Calculated properties

Calculations on GaB₅P₆ [Cm] (+1.5% biaxial strain in the (001) plane) with PBE yield a calculated minimum direct band gap of 0.456 eV.

Calculations on SiGe [Imm2] with PET-OMAD-S (machine-learned potential) yield a cell volume per atom of 22.4 Å3/atom.

With PBE, we obtain for BaSnHf₂O₆ [P4/mmm] (at 5 GPa) an electron band mass of 0.85 m0.

Calculations on Mg₂SiCO₆ [R32] with PBE yield a direction-averaged hole mass m_h (harmonic mean) of 3.640 m0.

With PBEsol, we obtain for NiZnSn2 [P-3m1] an a of 4.164 angstrom, a unit-cell parameter c of 4.978 angstrom, a D_calc of 8.031 g/cm³, an average nearest-neighbour interatomic distance of 2.554 angstrom, a minimum distance from Zn to its nearest neighbors of 2.489 angstrom and a longest Zn bond length in the first coordination shell of 2.806 angstrom.

With r²SCAN+rVV10, we obtain for Mo₂SSeTe₂ [P3m1] a cell volume per atom of 22.4 Å3/atom.

With PBE, we obtain for B₂NP [R3m] (+3% biaxial strain in the (0001) plane) a cell volume per atom of 9.3 Å3/atom.

With LDA, we obtain for Zr₂GaBi [Amm2] (+4.5% shear strain between [001] and [010]) a calculated band gap E_g of 0.00 eV.